Task: estimate the r²SCAN+rVV10 result for (0001)-oriented wurtzite Ga0.67Sc0.33N between shorted (111)-oriented silver electrodes (8-cation-layer monodomain film, zigzag-chain ordering of the minority cation, abrupt interfaces, face-centered cubic silver strained to match) (remark: not checked against measurements).
Answer: electric field across the film thickness (negative when opposing the polarisation) -4.4 MV/cm

Task: estimate the r²SCAN+rVV10 result for the short-circuited TiN(111)/Pca2_1-HfO2(001)/TiN(111) heterostructure with each electrode terminated by its Ti plane (8 cation planes thick, rock-salt TiN strained to fit the film, abrupt single-domain model, polarization counted from cubic fluorite, with 1/2 O added for each outermost cation at its top interface, polarized away from the top interface) (remark: not checked against measurements).
Answer: electric field across the film thickness (negative when opposing the polarisation) 2.0 MV/cm

Task: estimate the RPBE on r²SCAN+rVV10 geometries result for a shorted capacitor of polar (Pca21) Hf0.5Zr0.5O2 (001) between Cu(110) electrodes (8 cation planes thick, ordered alloy, fcc Cu strained to fit the film, abrupt single-domain model, polarization counted from cubic fluorite) (remark: not checked against measurements).
Answer: electric field across the film thickness (negative when opposing the polarisation) 2.6 MV/cm

Q: What does TASK on r²SCAN+rVV10 geometries give for a short-circuited capacitor of tetragonal P4mm BaTiO3 (001) between a SrO-terminated SrRuO3(001) bottom electrode and a Pt(001) top electrode (thickness 17 cation planes, TiO2 ending, SrRuO3 (cubic perovskite) and Pt (fcc) strained to fit the film, abrupt monodomain, downward polarization reached by spontaneous reversal of an initially upward one) (remark: not checked against measurements; sensitive to spin; a band edge is near the Fermi level in r2SCAN+rVV10, so carriers may spill into the film)?
A: The electric field across the film thickness (negative when opposing the polarisation) is -0.7 MV/cm.

Q: What does RPBE on r²SCAN+rVV10 geometries give for a short-circuited capacitor of wurtzite Al0.67Sc0.33N (0001) between a W(110) bottom electrode and an Al(111) top electrode (8 cation planes thick, ordered alloy with zigzag chains of the rarer cation, bcc W and fcc Al strained to fit the film, abrupt single-domain model, polarized away from the top interface) (remark: not checked against measurements; an electrode reconstructed)?
A: The electric field across the film thickness (negative when opposing the polarisation) is 2.6 MV/cm.

Q: What does PBEsol on r²SCAN+rVV10 geometries give for a shorted capacitor of polar (Pca21) Hf0.5Zr0.5O2 (111) between Pt(111) electrodes (6 cation planes thick, ordered alloy, fcc Pt strained to fit the film, abrupt single-domain model, polarization counted from cubic fluorite, with 1/2 N added for each outermost cation at its top interface, polarized away from the top interface) (remark: not checked against measurements; an electrode reconstructed)?
A: The electric field across the film thickness (negative when opposing the polarisation) is -2.7 MV/cm.

Q: What does RPBE on r²SCAN+rVV10 geometries give for the short-circuited Mo(110)/Pca2_1-HfO2(001)/Mo(110) heterostructure (8 cation planes thick, bcc Mo strained to fit the film, abrupt single-domain model, polarization counted from cubic fluorite, with 1 O added for each outermost cation at its top interface, polarized away from the top interface) (remark: not checked against measurements)?
A: The electric field across the film thickness (negative when opposing the polarisation) is 0.2 MV/cm.

Task: estimate the TASK on r²SCAN+rVV10 geometries result for a shorted capacitor of polar (Pca21) Hf0.5Zr0.5O2 (001) between Mo(110) electrodes (8 cation planes thick, ordered alloy, bcc Mo strained to fit the film, abrupt single-domain model, polarization counted from cubic fluorite, with Al in place of the metal of the electrode's first plane at its top interface, polarized toward the top interface) (remark: not checked against measurements).
Answer: electric field across the film thickness (negative when opposing the polarisation) -5.9 MV/cm

Q: What does LDA on r²SCAN+rVV10 geometries give for (0001)-oriented wurtzite Al0.67Sc0.33N between shorted (111)-oriented platinum electrodes (N = 8 cation planes, ordered alloy, minority cation in zigzag chains, fcc Pt strained to the film, abrupt monodomain model, Nb monolayer substituted for the interfacial electrode plane at the top, polarization directed at the top interface) (remark: not checked against measurements; an electrode reconstructed)?
A: The electric field across the film thickness (negative when opposing the polarisation) is -1.0 MV/cm.

Task: estimate the r²SCAN+rVV10 result for a shorted capacitor of polar (Pca21) Hf0.5Zr0.5O2 (001) between N-ended HfN(111) electrodes (8 cation planes thick, ordered alloy, rock-salt HfN strained to fit the film, abrupt single-domain model, polarization counted from cubic fluorite) (remark: not checked against measurements; the electrode is strained by up to 5.3%; an electrode reconstructed; sensitive to spin).
Answer: electric field across the film thickness (negative when opposing the polarisation) -4.2 MV/cm

Q: What does r²SCAN+rVV10 give for a short-circuited capacitor of (100)-oriented tetragonal Hf0.5Zr0.5O2 (space group P42/nmc) with (110)-oriented iridium electrodes (8 cation planes thick, ordered alloy, clamped to the polar phase's lattice, pseudocubic indices, fourfold axis in the plane along the polar phase's long axis, fcc Ir strained to fit the film, abrupt single-domain model) (remark: not checked against measurements)?
A: The magnitude of the film's internal electric field along the surface normal is 0.0 MV/cm.

Q: What does r²SCAN+rVV10 give for a shorted capacitor of wurtzite Al0.67Sc0.33N (0001) on Pt(111) and under Nb-ended NbN(111) (8 cation planes thick, ordered alloy with zigzag chains of the rarer cation, fcc Pt and rock-salt NbN strained to fit the film, abrupt single-domain model, polarized toward the top interface) (remark: not checked against measurements; the top electrode is strained by up to 5.0%; a band edge is near the Fermi level in r2SCAN+rVV10, so carriers may spill into the film)?
A: The electric field across the film thickness (negative when opposing the polarisation) is -7.9 MV/cm.